Computed values

At the r2SCAN level, AlBAs2 (space group P-4m2, #115) (-1% (100) biaxial strain) shows a theoretical electronic band gap of 0.69 eV.

According to r2SCAN, Ba2ScO3Cl (space group P4/nmm, #129) (remark: without LO-TO splitting) has a highest phonon wavenumber at q = 0 (without LO–TO splitting) of 623 cm-1.

At the r2SCAN level, aluminum niobate (space group P2/c, #13) shows an atomic volume of 10.0 Å³/atom.

At the r2SCAN level, strontium carbonate (space group P2_1/m, #11) shows an average distance from Sr to its 12 nearest neighbors of 2.750 Å.

At the TASK level, IrGaS (space group Pmn21) shows an effective mass of electrons of 0.57 mₑ.

According to LDA, Sr2ZnSe2F2 (space group P-4m2) has an atomic volume of 19.3 Å³/atom.

At the CAM-B3LYP level, cesium sodium lithium arsenide (Cs2Na3LiAs2) (space group Pm, #6) shows an atomic volume of 32.3 Å³/atom.

At the PBEsol level, LiAgSO4 (space group I-4) shows a heat of formation of -1.45 eV atom⁻¹.

According to HSE06+BSE, PNO (space group Cc) (-1.5% biaxial strain in the (001) plane) has an Eb^exc of the direct-exciton ground state of 1.445 eV, a photon energy of the first optically allowed exciton resonance of 6.094 eV and an index of refraction at 589 nm (excitons included) of 1.864.

According to r2SCAN+D3(BJ), cadmium lanthanum oxide (CdLa3O) (space group Pm-3m, #221) (uniaxial strain ∥ [110]: +1%) has an atomic volume of 26.0 Å³/atom.

At the MS0 level, indium aluminum sulfide (InAlS3) (space group R3m, #160) (+1.5% (0001) biaxial strain) shows a theoretical Eg (direct) of 2.547 eV.

At the TPSS level, mercury magnesium sulfide (Hg4MgS5) (space group R-3m, #166) (remark: doubtful: it includes the strain energy of another functional's geometry) shows a heat of formation of -0.26 eV atom⁻¹.

At the r2SCAN level, VPt5 intermetallic (space group Cmmm, #65) (remark: without LO-TO splitting) shows a highest phonon wavenumber at q = 0 (without LO–TO splitting) of 220 cm-1.

According to PBEsol, Ca2MgH6 (space group P-3m1) has a Debye characteristic temperature from elastic data of 711.9 K.

At the r2SCAN level, magnesium tin lead arsenide (Mg2Sn3PbAs4) (space group Pm, #6) shows a heat of formation of -0.27 eV atom⁻¹.

At the r2SCAN level, potassium silver chloride (KAg2Cl3) (space group Immm, #71) shows a calculated density of 3.938 g cm⁻³, a mean nearest-neighbour distance of 2.731 Å, a lattice constant a of 3.997 Å, a unit-cell edge length b of 5.482 Å, a c lattice constant of 13.90 Å and a mean K-site bond distance (CN = 8) of 3.322 Å.